{"formula": "monoclinic TiNi₆Al₃", "sg": "P2₁/m", "xc": "DFT-r2SCAN", "volume [A^3/atom]": 12}